Relaxed structures from a DFT study of the aqueous cleavage of the Sn-N bond of SnF3-NHSn(OH)3 (a cluster model of the oxidised surface of a nitride of Sn) by OH⁻; 3 further explicit waters, hydrolysis

They can include metastable forms and fragments. Learned potentials proposed many of the starting structures.

The reactants' complex (3 F, 11 H, 1 N, 7 O and 2 Sn atoms, charge -1, singlet), relaxed in B3LYP-D4 in a continuum of water:
24
pbc="F F F"
O 1.074 -2.97 -1.859
Sn 0.555 -1.04 -1.61
O -1.349 -0.419 -1.664
O 0.871 -0.681 -3.596
N 0.407 -1.54 0.541
Sn -0.2 -0.121 2.045
F -0.635 1.251 3.441
F -1.145 -1.536 3.118
F 1.536 -0.465 3.001
O 0.855 1.485 1.019
O 1.966 0.297 -0.979
O -1.863 0.387 0.95
O -1.224 2.854 0.04
H 1.258 -3.15 -2.795
H -1.653 -0.171 -0.759
H 0.521 0.188 -3.848
H -0.245 -2.329 0.609
H -1.548 3.573 0.604
H 2.319 0.824 -1.714
H 0.198 2.141 0.648
H 1.372 1.124 0.219
H 1.317 -1.92 0.825
H -1.698 2.041 0.349
H -2.688 0.178 1.415

The products' complex (3 F, 11 H, 1 N, 7 O and 2 Sn atoms, charge -1, singlet), relaxed in B3LYP-D4 in a continuum of water:
24
pbc="F F F"
O 0.177 1.558 1.387
Sn 0.672 -0.329 1.782
O 1.711 -1.342 0.407
O -1.199 -1.038 1.2
N 2.659 0.371 2.573
Sn -0.925 0.317 -2.558
F 0.247 -1.204 -1.877
F -2.27 1.707 -3.162
F 0.397 0.779 -4.015
O -2.25 -0.11 -0.881
O 0.463 -1.033 3.649
O -1.858 -1.091 -3.668
O -0.039 1.654 -1.311
H 0.051 1.632 0.403
H 1.189 -1.366 -0.427
H -1.231 -2.008 1.17
H 3.237 -0.411 2.899
H -2.782 0.654 -0.602
H -0.402 -1.461 3.75
H -1.8 -0.495 -0.016
H 3.19 0.863 1.848
H 2.546 1.016 3.361
H 0.769 2.011 -1.71
H -2.553 -0.675 -4.201

The reactants' complex (3 F, 11 H, 1 N, 7 O and 2 Sn atoms, charge -1, singlet), relaxed in B3LYP-D4 in a continuum of water:
24
pbc="F F F"
O 1.736 -1.906 -1.603
Sn 0.094 -0.705 -1.42
O -1.37 -2.095 -1.71
O 0.119 0.061 -3.306
N -0.086 -1.048 0.718
Sn -0.182 0.428 2.331
F -1.737 -0.617 3.103
F -0.289 1.656 3.93
F 1.103 -0.733 3.382
O 1.384 1.508 1.526
O 1.572 0.862 -0.907
O -1.462 1.638 1.253
O -1.431 0.874 -1.148
H 1.457 -2.818 -1.779
H -1.628 -2.121 -2.644
H 0.836 -0.352 -3.813
H -0.919 -1.637 0.827
H -1.296 1.635 -1.738
H 1.544 1.179 0.081
H 2.216 1.333 1.993
H 1.489 1.651 -1.467
H 0.702 -1.662 0.952
H -1.492 1.243 -0.178
H -2.36 1.629 1.619
